bare Au(111) substrate, ordered monolayer of the alkyne C6H10 (R-C≡CH → RCC* + ½ H2, R = butyl), Γ = 4.58 molecules nm⁻², 1/cell by r2SCAN+rVV10 on rev-vdW-DF2 geometries (remark: this kind of calculation missed its lab check; such changes were mostly too negative; without the herringbone reconstruction) → change in work function on coating -2.14 eV
bare (110)-oriented NiAl surface, ordered monolayer of the carboxylic acid C13H23F3O2 (R-COOH → RCOO* + ½ H2, R = 12,12,12-trifluorododecyl), Γ = 4.33 molecules nm⁻², 1/cell by optB88-vdW on rev-vdW-DF2 geometries (remark: this kind of calculation missed its lab check; such changes were mostly too negative; noisy by about 0.05 eV) → change in work function on coating -0.39 eV
bare rutile TiO2(110), ordered monolayer of the alcohol C8H18O (R-OH → RO* + H*, R = octyl, H* on a surface anion), 3.49 molecules per nm², 2 per cell by BEEF-vdW on rev-vdW-DF2 geometries (remark: this kind of calculation missed its lab check; sensitive to the slab's thickness; such changes were mostly too negative; protons moved, so the layer isn't quite the equation's product) → change in work function on coating (the step in the vacuum level, with no band bending) -1.60 eV
clean monoclinic ZrO2(-111), ordered monolayer of the alcohol C8H18O (R-OH → RO* + H*, R = octyl, H* on a surface anion), Γ = 2.25 molecules nm⁻², 1/cell by optB88-vdW on rev-vdW-DF2 geometries (remark: this kind of calculation missed its lab check; such changes were mostly too negative) → change in work function on coating (the step in the vacuum level, with no band bending) -1.05 eV
bare Al(111) substrate, ordered monolayer of the phosphonic acid C11H26NO3P (R-PO(OH)2 → RPO3H* + ½ H2, R = 11-aminoundecyl), Γ = 3.63 molecules nm⁻², 1/cell by r2SCAN+rVV10 on rev-vdW-DF2 geometries (remark: this kind of calculation missed its lab check; such changes were mostly too negative; a thicker slab binds a little more weakly) → change in work function on coating -2.44 eV
hydroxylated rutile SnO2(110), with 4.7 terminal OH and 4.7 bridging OH per nm², ordered monolayer of the silanetriol C18H40O3Si (O-H* + R-Si(OH)3 → O-Si(OH)2R* + H2O, R = octadecyl), 3.11 molecules per nm², 2 per cell by r2SCAN+rVV10 on rev-vdW-DF2 geometries (remark: this kind of calculation missed its lab check; sensitive to the slab's thickness; such changes were mostly too negative; the silanes aren't cross-linked) → change in work function on coating (the step in the vacuum level, with no band bending) 0.38 eV
bare Ir(111), ordered monolayer of the alcohol C8H18O (R-OH → RO* + ½ H2, R = octyl), 5.24 molecules per nm², 1 per cell by optB88-vdW on rev-vdW-DF2 geometries (remark: this kind of calculation missed its lab check; such changes were mostly too negative; noisy by about 0.05 eV) → change in work function on coating -1.28 eV
bare (110)-oriented RuO2 surface, ordered monolayer of the phosphonic acid C12H27O3P (R-PO(OH)2 → RPO3H* + H*, R = dodecyl, H* on a surface anion), Γ = 3.4 molecules nm⁻², 2/cell by optB88-vdW on rev-vdW-DF2 geometries (remark: this kind of calculation missed its lab check; r2SCAN+rVV10's magnetism here may be an artefact; such changes were mostly too negative; noisy by about 0.05 eV; a proton has passed between the heads, so the equation gives their average form; without spin, though the layer may be magnetic) → change in work function on coating -0.42 eV
bare Pd(111), ordered monolayer of the phosphonic acid C10H6F17O3P (R-PO(OH)2 → RPO3H* + ½ H2, R = 1H,1H,2H,2H-perfluorodecyl), 3.81 molecules per nm², 1 per cell by BEEF-vdW on rev-vdW-DF2 geometries (remark: this kind of calculation missed its lab check; r2SCAN+rVV10's magnetism here may be an artefact; such changes were mostly too negative) → change in work function on coating 0.97 eV
bare Co(0001) substrate, ordered monolayer of the thiol C12H26S (R-SH → RS* + ½ H2, R = dodecyl), Γ = 5.44 molecules nm⁻², 2/cell by optB88-vdW on rev-vdW-DF2 geometries (remark: this kind of calculation missed its lab check; such changes were mostly too negative; noisy by about 0.05 eV) → change in work function on coating -1.72 eV
bare (10-10)-oriented GaN surface, ordered monolayer of the carboxylic acid C12H25NO2 (R-COOH → RCOO* + H*, R = 11-aminoundecyl, H* on a surface anion), Γ = 3.04 molecules nm⁻², 1/cell by optB88-vdW on rev-vdW-DF2 geometries (remark: this kind of calculation missed its lab check; such changes were mostly too negative) → change in work function on coating (the step in the vacuum level, with no band bending) -1.46 eV
bare Ag(111), ordered monolayer of C6H6O (R-OH → RO* + ½ H2, R = phenyl), 3.97 molecules per nm², 2 per cell by BEEF-vdW on rev-vdW-DF2 geometries (remark: this kind of calculation missed its lab check; such changes were mostly too negative) → change in work function on coating 0.16 eV
bare Cu(100) substrate, ordered monolayer of the phosphonic acid C6H6F9O3P (R-PO(OH)2 → RPO3H* + ½ H2, R = 1H,1H,2H,2H-perfluorohexyl), Γ = 2.63 molecules nm⁻², 1/cell by optB88-vdW on rev-vdW-DF2 geometries (remark: this kind of calculation missed its lab check; such changes were mostly too negative; noisy by about 0.05 eV) → change in work function on coating -0.64 eV
bare Ni(111) substrate, ordered monolayer of the phosphonic acid C11H26NO3P (R-PO(OH)2 → RPO3H* + ½ H2, R = 11-aminoundecyl), Γ = 4.81 molecules nm⁻², 1/cell by BEEF-vdW on rev-vdW-DF2 geometries (remark: this kind of calculation missed its lab check; such changes were mostly too negative) → change in work function on coating -1.67 eV
bare tetragonal SrTiO3(001), TiO2-ended, ordered monolayer of the phosphonic acid C8H19O3P (R-PO(OH)2 → RPO3H* + H*, R = octyl, H* on a surface anion), Γ = 4.95 molecules nm⁻², 3/cell by BEEF-vdW on rev-vdW-DF2 geometries (remark: this kind of calculation missed its lab check; such changes were mostly too negative; a proton has passed between the heads, so the equation gives their average form) → change in work function on coating (the step in the vacuum level, with no band bending) -0.65 eV
pristine α-Al2O3(1-102), ordered monolayer of the amine C10H6F17N (R-NH2 → RNH2*, R = 1H,1H,2H,2H-perfluorodecyl), Γ = 2.05 molecules nm⁻², 1/cell by BEEF-vdW on rev-vdW-DF2 geometries (remark: this kind of calculation missed its lab check; such changes were mostly too negative) → change in work function on coating (the step in the vacuum level, with no band bending) -0.71 eV
bare Nb(110), ordered monolayer of the amine C12H27N (R-NH2 → RNH2*, R = dodecyl), 3.72 molecules per nm², 2 per cell by optB88-vdW on rev-vdW-DF2 geometries (remark: this kind of calculation missed its lab check; such changes were mostly too negative; noisy by about 0.05 eV) → change in work function on coating -2.33 eV
bare RuAl(110), ordered monolayer of the alkyne C14H26 (R-C≡CH → RCC* + ½ H2, R = dodecyl), 3.19 molecules per nm², 2 per cell by r2SCAN+rVV10 on rev-vdW-DF2 geometries (remark: this kind of calculation missed its lab check; r2SCAN+rVV10's magnetism here may be an artefact; such changes were mostly too negative) → change in work function on coating -1.10 eV